Simulation summary

We ran r2SCAN+rVV10 on the reaction P-O + NH3 → P-NH2 + H-O of one molecule with one P-O bond in PSG with a 1:8 P:Si atomic ratio (modeled as Si32P4O74) (single site picked for low TS energy, d(P–O) = 1.59 Å, attacked P coordination 4 O, leaving O coordination 2 P, ∠P–O–P = 132°, results at the TS) (remark: the glass is a bond-switching model; the highest of 2 saddles; a higher saddle may lie on the way) and found that its Bader effective charge of the P being attacked is 3.62 e, its net Bader charge on the departing O is -1.47 e, its Bader charge on the N atom of the molecule is -1.41 e and its net atomic charge of the transferred H from Bader analysis is 0.52 e.